DFT results

| formula | space group | functional | computed direct band gap [eV] | experiment |
|---|---|---|---|---|
| chalcopyrite silver gallium sulfide | I4̄2d, #122 | HSE06@PBE | 2.128 | band gap = 2.67 eV |